Calculated properties

1. iridium dioxide (P42/mnm), one B atom captured by the O monovacancy, B next to 3 O, host Ir displaced off the lattice sites, including the vacancy's formation, B taken from α-rhombohedral B, removed O referred to the pure element: RPBE on rescaled r2SCAN geometries (remark: not checked against measurements) solution energy (without zero-point energy) 1.97 eV
2. CH2CHCCCHCHC_ads on iridium (100): r2SCAN+rVV10//rev-vdW-DF2 (remark: the same calculation in rev-vdW-DF2 missed its lab check) formation energy (against CH4(g) and H2(g)) 5.97 eV
3. the reaction Hf(N(CH3)2)2(NH2)(Cp)* → Hf(N(CH3)2)2Cp(NH)* + H* on Hf/N-terminated HfN(100): harmonic transition-state theory on RPBE//rev-vdW-DF2 (remark: the barrier may be too low, as DFT didn't follow the whole path) log10 of the forward rate constant in s⁻¹ (200 °C) 6.2, log10 of the forward rate constant in s⁻¹ (300 °C) 7.4, log10 of the forward rate constant in s⁻¹ (400 °C) 8.3, log10 of the backward rate constant in s⁻¹ (300 °C, per site at unit coverages) -0.4
4. bulk BAs (F-43m) in which C substitutes for 6.25% of the B (N_C = 2.3×10²¹ cm⁻³), non-SOC calculation, ordered array of neutral impurities, host at its undoped r2SCAN lattice constants: TASK on r2SCAN geometries (remark: not checked against measurements) Fermi level above the conduction band edge (undoped host with as many electrons in rigid bands) 0.464 eV, density of states at the Fermi level (undoped host with as many electrons in rigid bands) 8.9e+21 per eV per cm³
5. amorphous 3:2:1 indium-gallium-zinc oxide, O atom (neighbours Ga at 1.91 Å (which has 5 O), In at 2.10 Å (6 O), In at 2.18 Å (6 O), In at 2.20 Å (6 O)), undefected host, quenched structure no. 5, broadening width 1 eV, energies corrected to reproduce the experimental peak in ZnO: r2SCAN with half a core hole (remark: not checked against measurements; a learned potential made the glass) peak cross-section of the O K-edge absorption (1st of 3 peaks) 1.04 Mb, peak cross-section of the O K-edge absorption (2nd of 3 peaks) 0.98 Mb, peak cross-section of the O K-edge absorption (3rd of 3 peaks) 0.92 Mb
6. (2×1)-reconstructed Si(100) surface with each dimer atom capped by a single H, band of the antisymmetric C-H stretch of CH3 bonded to O (4 modes per cell) at the reacting site after the step Si-H* + SiPh(OMe)3 → Si-SiPh(OMe)2* + MeOH, simulation cell of 1.2 nm²: PBEsol (remark: the product may have lower forms) harmonic wavenumber (intensity-weighted mean) 2987 cm-1
7. amorphous 2:1:2 indium-gallium-zinc oxide, Zn atom (with a share of the trapped electrons; neighbours O at 1.89, 1.89 and 1.93 Å; nearest metal Zn at 2.85 Å; 2.54 Å from the defect) at an O vacancy (charge 0; the missing O was bonded to 1 In and 3 Zn; nearest metals Zn at 1.5 Å, In at 1.9 Å, Zn at 2.3 Å, Zn at 2.5 Å and Zn at 3.7 Å): r2SCAN (remark: not checked against measurements; a learned potential made the glass; with the core hole its sign may differ) initial-state Zn 1s binding-energy shift (relative to its element's mean in the defect-free film) 0.91 eV, initial-state Zn 1s binding-energy shift (relative to the same atom without the defect) 0.59 eV
8. amorphous InGaO_x (In/Ga = 1/2), O atom (bonded to 3 Ga; 3.67 Å from the defect) at an O vacancy holding one H (charge -1; as H on metal; the missing O was bonded to 1 In and 3 Ga; nearest metals Ga at 1.7 Å, Ga at 1.9 Å, Ga at 2.2 Å, In at 2.5 Å and Ga at 3.4 Å): r2SCAN (remark: such values missed their lab check; a learned potential made the glass; it may ionize in a larger cell; metals trap two of the electrons, and in HSE06 such forms are almost never as stable as charge +1; the sign means little, as η is near 1) quadrupole coupling C_Q of ¹⁷O -2.74 MHz, field-gradient asymmetry η 0.93
9. B on Si's site with added H near the interface of pseudomorphic Si0.75Ge0.25 on Si(001), 3.4 Å into the Si from interface 1: HSE06 (remark: one site in one model; the passivant doesn't stay bonded at the defect) net spin moment (charge state -1) 1 μB, largest Hirshfeld spin of one atom, on H (charge state -1) 0.17 μB
10. hydroxylated anatase TiO2(001), with 4.7 terminal OH per nm², O atom (bonded to H and P; donating an H bond to O; O-P 1.53 Å) of intact adsorbed BuPO3H2, coverage 0.78 per nm²: PBEsol ΔSCF on r2SCAN+rVV10 geometries (remark: its lab check passed, but had no case like this; the real surface's full reconstruction is left out) core-level O 1s binding energy (from the vacuum level of the adsorbate-free surface, calibrated to one measured line) 537.85 eV, core-level O 1s binding-energy shift (relative to the substrate's own line) 2.16 eV
11. 4H-silicon carbide, defect pair of C-site B and antisite Si on the C sublattice, 4H polytype, charge +1, on the C site with 4 Si at 1.89 Å, atom: B with 4 Si at 1.92 to 2.12 Å, part of the defect: PBEsol ΔSCF on r2SCAN geometries (remark: such values missed their lab check, which had only other elements; less sure, as charge may have moved towards the hole) core-level B 1s binding-energy shift (relative to B on Si's site at charge -1) -1.29 eV
12. gaseous SiH(OH), name: hydrido(hydroxo)silicon: binary-encounter-Bethe (BEB) theory on Hartree-Fock orbitals with an ωB97M-V threshold (remark: this method missed its lab check) peak total electron-impact ionization cross section 5.58 Å²
13. amorphous InGaO_x (In/Ga = 1/1), O atom (bonded to 2 In and 1 Ga; 3.80 Å from the defect) at an O vacancy holding one H (charge +1; as H on metal; the missing O was bonded to 2 In and 2 Ga; nearest metals Ga at 2.1 Å, In at 2.2 Å, Ga at 2.4 Å, In at 2.9 Å and In at 3.4 Å): HSE06 on r2SCAN geometries (remark: such values missed their lab check; a learned potential made the glass; the structure isn't a minimum in HSE06) quadrupole coupling C_Q of ¹⁷O 5.91 MHz
14. product complex of the vapor-phase ligand redistribution Co(CH2CHCH2)(CO)3 + SiH2I2 → CoI(CO)3 + SiH2ICH2CHCH2, calculated as a singlet: PBE0-D3(BJ)//ωB97X-D3(BJ) (remark: not checked against measurements) enthalpy at 298 K relative to the separated reactants -33.0 kJ/mol
15. titanium silicocarbide (P63/mmc), vacancy-mediated vanadium diffusion, replacing silicon, with a silicon-site vacancy as its partner: optB86b-vdW on r2SCAN geometries (remark: the same calculation in r2SCAN missed its lab check; diffusion in real samples may be far faster) activation energy of diffusion with equilibrium vacancies (against bulk Si) 3.23 eV
16. hydroxylated wurtzite ZnO(0001) surface with 5.6 OH per nm² in bridge sites, Cl atom (bonded to 2 F, and to O of the surface) of intact adsorbed ClF3, adsorption density 0.92 nm⁻²: r2SCAN ΔSCF on r2SCAN+rVV10 geometries (remark: its lab check passed, but had no case like this; the slab has an unscreened polarization field; partly dissociated, with a bond stretched by over 18%; the slab's own field lowers the top's lines by roughly 0.2 eV against the substrate's; at best metastable, as a reacted form is lower; a bond of the surface opens; less sure, as electrons probably drifted into a level that the hole pulls down) core-level Cl 2p3/2 binding energy (from the vacuum level of the adsorbate-free surface, calibrated to one measured line) 206.56 eV